Q: What does harmonic transition-state theory on RPBE//rev-vdW-DF2 give for the surface reaction N2H4* → NH2NH* + H* over Ru(0001) at a chd coverage of 1.9 per nm² (1.59 nm² cell, chd: 1,3-cyclohexadiene)?
A: The log10 of the forward rate constant in s⁻¹ (200 °C) is 7.5, the log10 of the forward rate constant in s⁻¹ (300 °C) is 8.6, the log10 of the forward rate constant in s⁻¹ (400 °C) is 9.3 and the log10 of the backward rate constant in s⁻¹ (300 °C, per site at unit coverages) is 1.0.

Q: What does r2SCAN+rVV10 give for the band of the O-H stretch of hydrogen-bonded OH bonded to two Hf (the 2nd highest in wavenumber of 3 such; one mode per cell) at the reacting site after the step O-H* + TiCl4 → O-TiCl3* + HCl on hydroxylated monoclinic HfO2(-111), with 2.3 terminal OH and 2.3 bridging OH per nm² (1.3 nm² cell) (remark: the product may have lower forms)?
A: The mean length of the stretching bonds is 0.990 Å, the Cartesian force constant between the bond's two atoms (along the bond) is 36.7 eV/Å² and the hydrogen-bond length from H to O is 1.79 Å.